According to r2SCAN+D3(BJ), a substitutional Ti impurity at the W site (Ti_W) (site 2 of 2) in WMoS3Se [P-6m2] (1 out of 6) has a substitution energy of -0.7 eV. At the DFT (LDA) level, UNi2As2 [Cmme] shows a density of states within about 0.4 eV of the Fermi level of 1.613 states/eV per atom, a spin polarisation near the Fermi level of 67.21 % and a largest spin moment on one atom of 1.853 μB. According to HSE12s, the (11-20) surface of BaSrNCl [R3m] (7.9 Å film) (remark: doubtful: it includes the strain energy of another functional's geometry) has a surface energy of 0.5 J/m2. At the hybrid DFT (HSE06) level, the (11-20) surface of SnGe4SSe4 [R3m] (slab thickness = 3.9 Å) shows a theoretical band gap of 1.6 eV. At the hybrid DFT (HSE06) level, the (010) surface of Lu-Ni compound LuNi [Pnma] (slab thickness = 4.0 Å) shows a theoretical band gap of 0.0 eV. According to DFT-PBEsol, BaCa3Sr2Fe2O12 [P-4] has a volume of 13 Å³/atom. According to DFT (LDA), the yttrium iridium rhodium boride Y2Ir4RhB4 [Fmmm] (remark: doubtful: it includes the strain energy of another functional's geometry) has a formation energy of -0.7 eV/atom. At the MACE-MPA-0 (machine-learned potential) level, the Fe-Pt-Ni compound Fe2Pt2Ni3 [C2/m] shows a bulk modulus of 201 GPa.